DFT results

compound, case, functional, remark, result
"thermal ALD of NiSi on Ni/Si-terminated NiSi(111) from NiCp(NO), then Si2H6", "doses: 10 Pa for 2 s then 100 Pa for 10 s, with 5 s purges", a mean-field microkinetic model on r2SCAN+rVV10//rev-vdW-DF2 (worse than guessing on published processes), "this model missed its lab check; the model has no sink for the precursor's carbon, so any that stays limits growth; saturation is unsure, as dense layers rebuild the surface; no growth of NiSi, with solid Si3N4 favoured; that may be false, as this functional puts deposition too far uphill", net per-cycle Ni growth at 100 °C 0.00 atoms/nm²; net per-cycle Si growth at 100 °C 0.00 atoms/nm²; net per-cycle Ni growth at 200 °C 0.00 atoms/nm²; net per-cycle Si growth at 200 °C 0.00 atoms/nm²
"Ni-terminated Ni2Si(100) surface (δ phase, cell edges b < a < c) exposed in turn to Ni(CH2CHCH2)2, SiH4 and H2 during thermal ALD of Ni2Si", "doses: 10 Pa for 2 s then 100 Pa for 10 s then 100 Pa for 10 s, with 5 s purges", a mean-field microkinetic model on r2SCAN+rVV10//rev-vdW-DF2 (worse than guessing on published processes), "this model missed its lab check; growth from the precursor alone may be false; the precursor already loosens a ligand as it lands; the model has no sink for the precursor's carbon, so any that stays limits growth; saturation is unsure, as dense layers rebuild the surface; self-limited growth, off the film's composition", net per-cycle Ni growth at 100 °C 4.0 atoms/nm²; net per-cycle Si growth at 100 °C 8.1 atoms/nm²